Simulation summary

AM05 gives CaMn2O5 in Pmmn (+3% uniaxial strain along [001]) a calculated E$_{g}$^dir of 0.453 eV. HSE06 hybrid DFT predicts that RbAuF6 in R-3 (+0.5% biaxial strain in the (0001) plane) has a calculated E$_{g}$^dir of 4.565 eV. BEEF-vdW gives C$_{10}$H$_{4}$Cl$_{5}$NO$_{2}$S in P$\bar{1}$, No. 2 (uniaxial strain ε = -3% along [001]) a calculated E$_{g}$^dir of 2.232 eV. r2SCAN meta-GGA predicts that GeC (germanium carbide) in P3m1, No. 156 (pressure: 2 GPa) has a calculated E$_{g}$^dir of 3.678 eV. r2SCANh gives GaAl$_{2}$Sb$_{3}$ in P6$_{3}$mc, No. 186 a calculated E$_{g}$^dir of 1.244 eV. rVV10 predicts that SbPbF$_{7}$ in P$\bar{1}$, No. 2 (pressure: 1 GPa) has a calculated E$_{g}$^dir of 3.452 eV. HSE06+D3 gives AlI2Br in C2/m a calculated E$_{g}$^dir of 4.458 eV. TASK predicts that Li2SrNb2O7 in I4/mmm has a calculated E$_{g}$^dir of 2.910 eV. HSE06@PBE predicts that In$_{3}$AlAs$_{4}$ in Cm, No. 8 has a calculated E$_{g}$^dir of 0.761 eV. HSE06 hybrid DFT predicts that SrAg$_{2}$S$_{2}$ in I4$_{1}$/amd, No. 141 (uniaxial strain ε = -0.75% along [100]) has a calculated E$_{g}$^dir of 3.084 eV, a harmonic average of the effective mass of holes over crystal directions of 0.521 m_0, a strain energy E$_{s}$ of 0.268 meV atom⁻¹ and an axial stress under uniaxial loading (tensile positive) of -0.397 GPa. DD-RSH-CAM gives C$_{10}$H$_{11}$NTe in P$\bar{1}$, No. 2 a calculated E$_{g}$^dir of 5.153 eV. HSE06+D3 predicts that C$_{10}$H$_{6}$Al$_{2}$F$_{4}$N$_{4}$ in C2/m, No. 12 (constrained to the C$_{10}$H$_{6}$Ga$_{2}$F$_{4}$N$_{4}$ lattice) has a calculated E$_{g}$^dir of 5.026 eV.